Simulation summary

* clean (111) surface of rhodium, surface Rh atom (bonded to 9 Rh, and to C of the adsorbate; 0.2 Å above the adsorbate-free surface's top heavy atom) beside reacted Cr(CO)6 (split into C4CrO4 (on Rh) and 2 × CO (on Rh)), surface coverage 1.01 nm⁻²: r2SCAN on r2SCAN+rVV10 geometries (remark: other products may be lower) ground-state QTAIM charge of Rh 0.07 e, Bader charge of Rh with the core hole (hole charge included) -0.06 e